reactant-side complex (gas-phase ligand exchange, WOF₄ + Zn(C₂H₅)₂ → WO(C₂H₅)F₃ + Zn(C₂H₅)F), multiplicity = 1 by ωB97X-D3(BJ) → entropy minus the summed entropies of the isolated reactants, all at 1 bar and 298 K -170.0 J/(mol K), net charge of the first reactant fragment from Hirshfeld population analysis -0.08 e
pre-reactive complex for the silylation reaction AlH(CH₃)₂ + SiH₂Cl₂ → Al(SiHCl₂)(CH₃)₂ + H₂ in the gas phase, multiplicity = 1 by ωB97X-D3(BJ) → entropy minus the summed entropies of the isolated reactants, all at 1 bar and 298 K -152.2 J/(mol K), aluminum–chlorine interatomic distance for the additional bond joining the reactants 2.50 Å, Mayer bond order of the additional Al–Cl bond between the two reactants 0.34, hydrogen–silicon interatomic distance for the additional bond joining the reactants 2.32 Å, Mayer bond order of the additional H–Si bond between the two reactants 0.16, net charge of the first reactant fragment from Hirshfeld population analysis -0.13 e
reactant-side complex (gas-phase ligand exchange, NbBr₅ + AlI₃ → NbBr₄I + AlBrI₂), multiplicity = 1 by ωB97X-D3(BJ) → entropy minus the summed entropies of the isolated reactants, all at 1 bar and 298 K -170.7 J/(mol K), net charge of the first reactant fragment from Hirshfeld population analysis 0.34 e
intermediate formed when H₂ oxidatively adds to Co(CO)₃ in the gas phase to afford CoH₂(CO)₃, doublet, with both the old and the new bonds by ωB97X-D3(BJ) → entropy minus the summed entropies of the isolated reactants, all at 1 bar and 298 K -106.0 J/(mol K), net charge of the first reactant fragment from Hirshfeld population analysis -0.04 e, spin density summed over the first reactant's atoms 1.00
the reactant complex of the gas-phase ligand exchange ScCp2Cl + AlH3 → ScHCp2 + AlH2Cl, singlet by ωB97X-D3(BJ) → entropy minus the summed entropies of the isolated reactants, all at 1 bar and 298 K -165.9 J/(mol K), scandium–aluminum interatomic distance for the additional bond joining the reactants 2.94 Å, Mayer bond order of the additional Sc–Al bond between the two reactants 0.23, carbon–aluminum interatomic distance for the additional bond joining the reactants 2.25 Å, Mayer bond order of the additional C–Al bond between the two reactants 0.39, net charge of the first reactant fragment from Hirshfeld population analysis 0.09 e
product complex for the gas-phase protonolysis reaction Rh(CH₂CHCH₂)₃ + H₂O₂ → Rh(CH₂CHCH₂)₂(OOH) + CH₃CHCH₂, multiplicity = 1 by ωB97X-D3(BJ) → entropy minus the summed entropies of the isolated reactants, all at 1 bar and 298 K -152.4 J/(mol K), net charge of the first reactant fragment from Hirshfeld population analysis 0.30 e
the reactant complex of the gas-phase oxidative addition Mo(CO)5 + SiH2Cl2 → MoH(SiHCl2)(CO)5, singlet by ωB97X-D3(BJ) → entropy minus the summed entropies of the isolated reactants, all at 1 bar and 298 K -157.3 J/(mol K), molybdenum–chlorine interatomic distance for the additional bond joining the reactants 2.65 Å, Mayer bond order of the additional Mo–Cl bond between the two reactants 0.32, net charge of the first reactant fragment from Hirshfeld population analysis -0.17 e
reactant complex of the gas-phase oxidative addition Ir(C2H4)Cp + CH3OH → IrH(C2H4)(CH3O)Cp, multiplicity = 1 by ωB97X-D3(BJ) → entropy minus the summed entropies of the isolated reactants, all at 1 bar and 298 K -167.7 J/(mol K), net charge of the first reactant fragment from Hirshfeld population analysis -0.20 e
reactant-side complex (gas-phase ligand exchange, IrCl₃ + Zn(C₂H₅)₂ → Ir(C₂H₅)Cl₂ + Zn(C₂H₅)Cl), on the triplet surface by ωB97X-D3(BJ) → entropy minus the summed entropies of the isolated reactants, all at 1 bar and 298 K -156.1 J/(mol K), chlorine–zinc interatomic distance for the additional bond joining the reactants 2.36 Å, Mayer bond order of the additional Cl–Zn bond between the two reactants 0.50, net charge of the first reactant fragment from Hirshfeld population analysis -0.31 e, spin density summed over the first reactant's atoms 1.02
gas-phase ligand-exchange intermediate (reactants TaI₅ + Al(CH₃)₂Cl, products TaClI₄ + Al(CH₃)₂I), spin singlet, original and newly formed bonds coexisting by ωB97X-D3(BJ) → entropy minus the summed entropies of the isolated reactants, all at 1 bar and 298 K -186.7 J/(mol K), net charge of the first reactant fragment from Hirshfeld population analysis 0.07 e
gas-phase ZrF₄ + Al(CH₃)₂Cl ligand-exchange product complex before dissociation into ZrClF₃ and Al(CH₃)₂F, multiplicity = 1 by ωB97X-D3(BJ) → entropy minus the summed entropies of the isolated reactants, all at 1 bar and 298 K -161.1 J/(mol K), fluorine–aluminum interatomic distance for the additional bond joining the reactants 1.84 Å, Mayer bond order of the additional F–Al bond between the two reactants 0.54, net charge of the first reactant fragment from Hirshfeld population analysis -0.03 e
an intermediate of the gas-phase ligand exchange MoO2F2 + AlH(CH3)2 → MoH(O)2F + Al(CH3)2F, singlet, with both the old and the new bonds by ωB97X-D3(BJ) → entropy minus the summed entropies of the isolated reactants, all at 1 bar and 298 K -168.7 J/(mol K), molybdenum–aluminum interatomic distance for the additional bond joining the reactants 2.96 Å, Mayer bond order of the additional Mo–Al bond between the two reactants 0.18, net charge of the first reactant fragment from Hirshfeld population analysis -0.10 e
intermediate of the gas-phase oxidative addition Ru(cod)(CO)2 + H2 → RuH2(cod)(CO)2, singlet, with both the old and the new bonds; cod: 1,5-cyclooctadiene by ωB97X-D3(BJ) → entropy minus the summed entropies of the isolated reactants, all at 1 bar and 298 K -126.5 J/(mol K), net charge of the first reactant fragment from Hirshfeld population analysis 0.03 e
product adduct of the vapor-phase abstraction step MoO₂Cl₂ + SiH₃ → MoO₂Cl + SiH₃Cl, S = 1/2 by ωB97X-D3(BJ) → entropy minus the summed entropies of the isolated reactants, all at 1 bar and 298 K -137.3 J/(mol K), net charge of the first reactant fragment from Hirshfeld population analysis -0.22 e, spin density summed over the first reactant's atoms 0.98
an intermediate of the gas-phase ligand exchange NiCl2 + AlH3 → NiHCl + AlH2Cl, triplet, with both the old and the new bonds by ωB97X-D3(BJ) → entropy minus the summed entropies of the isolated reactants, all at 1 bar and 298 K -131.0 J/(mol K), nickel–aluminum interatomic distance for the additional bond joining the reactants 2.31 Å, Mayer bond order of the additional Ni–Al bond between the two reactants 0.50, nickel–hydrogen interatomic distance for the additional bond joining the reactants 1.72 Å, Mayer bond order of the additional Ni–H bond between the two reactants 0.41, net charge of the first reactant fragment from Hirshfeld population analysis -0.14 e
the product complex of the gas-phase ligand exchange RhCl3 + BH3 → RhHCl2 + BH2Cl, singlet by ωB97X-D3(BJ) (remark: a ground state's spin is unsure) → entropy minus the summed entropies of the isolated reactants, all at 1 bar and 298 K -153.0 J/(mol K)
an intermediate of the gas-phase ligand exchange CoCp(CO)2 + AlH3 → CoH(CO)2 + AlH2Cp, singlet, with both the old and the new bonds by ωB97X-D3(BJ) → entropy minus the summed entropies of the isolated reactants, all at 1 bar and 298 K -147.8 J/(mol K), cobalt–aluminum interatomic distance for the additional bond joining the reactants 2.58 Å, Mayer bond order of the additional Co–Al bond between the two reactants 0.30, net charge of the first reactant fragment from Hirshfeld population analysis 0.09 e
reactant complex of the gas-phase ligand exchange Rh(acac)3 + BH3 → RhH(acac)2 + BH2OC(CH3)(CHC(CH3)(O)), singlet; acac: acetylacetonate by ωB97X-D3(BJ) → entropy minus the summed entropies of the isolated reactants, all at 1 bar and 298 K -147.5 J/(mol K), net charge of the first reactant fragment from Hirshfeld population analysis 0.38 e
gas-phase ligand-exchange intermediate (reactants WF₆ + AlH(CH₃)₂, products WHF₅ + Al(CH₃)₂F), spin singlet, original and newly formed bonds coexisting by ωB97X-D3(BJ) → entropy minus the summed entropies of the isolated reactants, all at 1 bar and 298 K -158.2 J/(mol K), tungsten–aluminum interatomic distance for the additional bond joining the reactants 3.03 Å, Mayer bond order of the additional W–Al bond between the two reactants 0.13, net charge of the first reactant fragment from Hirshfeld population analysis -0.13 e
intermediate of the gas-phase ligand exchange Ni(EtCp)2 + AlH3 → NiH(EtCp) + AlH2(EtCp), total spin 1, having the pre-existing bonds as well as the new ones by ωB97X-D3(BJ) → entropy minus the summed entropies of the isolated reactants, all at 1 bar and 298 K -148.7 J/(mol K), nickel–aluminum interatomic distance for the additional bond joining the reactants 2.94 Å, Mayer bond order of the additional Ni–Al bond between the two reactants 0.21, net charge of the first reactant fragment from Hirshfeld population analysis 0.18 e, spin density summed over the first reactant's atoms 1.92
the product complex of the gas-phase protolysis Mo(CH2CHCH2)Cp(CO)2 + CH3OH → Mo(CH3O)Cp(CO)2 + CH3CHCH2, singlet by ωB97X-D3(BJ) → entropy minus the summed entropies of the isolated reactants, all at 1 bar and 298 K -163.2 J/(mol K), net charge of the first reactant fragment from Hirshfeld population analysis 0.27 e
initial complex formed between MoOCl₄ and H₂O₂ in the gas phase before protolytic cleavage to MoO(OOH)Cl₃ and HCl, multiplicity = 1 by ωB97X-D3(BJ) → entropy minus the summed entropies of the isolated reactants, all at 1 bar and 298 K -149.8 J/(mol K), net charge of the first reactant fragment from Hirshfeld population analysis -0.07 e
product complex for the gas-phase protonolysis reaction Al(CH₃)₂Cl + HI → Al(CH₃)₂I + HCl, multiplicity = 1 by ωB97X-D3(BJ) → entropy minus the summed entropies of the isolated reactants, all at 1 bar and 298 K -128.2 J/(mol K), net charge of the first reactant fragment from Hirshfeld population analysis 0.09 e
the reactant complex of the gas-phase oxidative addition RhCl(CO)2 + SiH2Cl2 → Rh(SiH2Cl)Cl2(CO)2, singlet by ωB97X-D3(BJ) → entropy minus the summed entropies of the isolated reactants, all at 1 bar and 298 K -168.3 J/(mol K), rhodium–hydrogen interatomic distance for the additional bond joining the reactants 1.60 Å, Mayer bond order of the additional Rh–H bond between the two reactants 0.62, chlorine–silicon interatomic distance for the additional bond joining the reactants 2.92 Å, Mayer bond order of the additional Cl–Si bond between the two reactants 0.13, net charge of the first reactant fragment from Hirshfeld population analysis 0.09 e
the product complex of the gas-phase reaction Hf(CH3O)3Cp + HOSiH2OSiH2OH → Hf(OSiH2OSiH2OH)(CH3O)2Cp + CH3OH, singlet; second reactant: a molecular model of a pair of neighbouring silanols; surface modeled: silica by ωB97X-D3(BJ) → entropy minus the summed entropies of the isolated reactants, all at 1 bar and 298 K -250.9 J/(mol K), hafnium–oxygen interatomic distance for the additional bond joining the reactants 2.42 Å, Mayer bond order of the additional Hf–O bond between the two reactants 0.38, net charge of the first reactant fragment from Hirshfeld population analysis 0.12 e
reactant complex of the gas-phase abstraction Ir(MeCp)(cod) + OH → Ir(cyclo[C(CH2)CHCHCHCH])(cod) + H2O, doublet; cod: 1,5-cyclooctadiene by ωB97X-D3(BJ) → entropy minus the summed entropies of the isolated reactants, all at 1 bar and 298 K -138.5 J/(mol K), iridium–oxygen interatomic distance for the additional bond joining the reactants 2.14 Å, Mayer bond order of the additional Ir–O bond between the two reactants 0.70, net charge of the first reactant fragment from Hirshfeld population analysis 0.29 e, spin density summed over the first reactant's atoms 0.83
reactant complex of the gas-phase abstraction Pt(MeCp)(CH3)3 + H → Pt(MeCp)(CH2)(CH3)2 + H2, S = 1/2 by ωB97X-D3(BJ) → entropy minus the summed entropies of the isolated reactants, all at 1 bar and 298 K -69.0 J/(mol K), net charge of the first reactant fragment from Hirshfeld population analysis -0.02 e, spin density summed over the first reactant's atoms 0.03
reactant complex of the gas-phase reaction Ru(EtCp)(dmpd) + Si(OH)(NH2)3 → Ru(OSi(NH2)3)(dmpd) + EtCpH, singlet; second reactant: a molecular model of a silanol on nitride; surface modeled: silicon nitride; EtCpH: 1-ethylcyclopentadiene, dmpd: 2,4-dimethylpentadienyl by ωB97X-D3(BJ) → entropy minus the summed entropies of the isolated reactants, all at 1 bar and 298 K -182.8 J/(mol K), net charge of the first reactant fragment from Hirshfeld population analysis 0.06 e
product complex of the gas-phase reaction Si(OCH3)3(CH2CH2CH3) + Si(OH)3(Si(OH)3) → Si(OCH3)2(Si(OH)3)(CH2CH2CH3) + Si(OH)3(OCH3), singlet; second reactant: a molecular model of an oxygen vacancy, which is an Si-Si bond; surface modeled: silica by ωB97X-D3(BJ) → entropy minus the summed entropies of the isolated reactants, all at 1 bar and 298 K -211.0 J/(mol K), net charge of the first reactant fragment from Hirshfeld population analysis 0.05 e
the product complex of the gas-phase abstraction Ni(tmeda)Cl2 + H → Ni(tmeda)Cl + HCl, doublet; tmeda: tetramethylethylenediamine by ωB97X-D3(BJ) → entropy minus the summed entropies of the isolated reactants, all at 1 bar and 298 K -83.5 J/(mol K), chlorine–hydrogen interatomic distance for the additional bond joining the reactants 2.09 Å, Mayer bond order of the additional Cl–H bond between the two reactants 0.14, net charge of the first reactant fragment from Hirshfeld population analysis -0.09 e, spin density summed over the first reactant's atoms 1.00
reactant complex of the gas-phase reaction Hf(N(CH3)2)4 + Si(NH2)4 → Hf(NHSi(NH2)3)(N(CH3)2)3 + HN(CH3)2, singlet; second reactant: a molecular model of an amino group; surface modeled: silicon nitride by ωB97X-D3(BJ) → entropy minus the summed entropies of the isolated reactants, all at 1 bar and 298 K -237.2 J/(mol K), hafnium–nitrogen interatomic distance for the additional bond joining the reactants 2.42 Å, Mayer bond order of the additional Hf–N bond between the two reactants 0.39, nitrogen–silicon interatomic distance for the additional bond joining the reactants 2.00 Å, Mayer bond order of the additional N–Si bond between the two reactants 0.70, net charge of the first reactant fragment from Hirshfeld population analysis -0.06 e
gas-phase RuF₅ + SiH₂Cl₂ ligand-exchange product complex before dissociation into RuHF₄ and SiHCl₂F, spin multiplicity 4 by ωB97X-D3(BJ) → entropy minus the summed entropies of the isolated reactants, all at 1 bar and 298 K -131.0 J/(mol K), net charge of the first reactant fragment from Hirshfeld population analysis -0.28 e, spin density summed over the first reactant's atoms 3.03